| crystal | system | functional | remark | E_bind (>0 if bound) with respect to 2 separate H_i at 4.9 Å inside a-In2O3, EF at the a-In2O3 valence-band maximum [eV] | binding energy (positive if bound) relative to 2 separate atoms of interstitial H 4.9 Å into the amorphous In2O3, Fermi level at mid-gap of amorphous In2O3 [eV] | E_bind (>0 if bound) with respect to 2 separate H_i at 4.9 Å inside a-In2O3, EF at the a-In2O3 conduction-band minimum [eV] |
|---|---|---|---|---|---|---|
| V_O with 2 added H near the a-HfO2/a-In2O3 interface | 6.5 Å into the amorphous In2O3 from interface 1 | HSE06 | one site in one model; a lower structure may be missing; the passivant doesn't stay bonded at the defect; a nearby site is lower; a lower state of another sort isn't counted; includes a wider rearrangement of the stack; an unsure charge correction; not checked against measurements | 0.14 | 0.14 | 0.14 |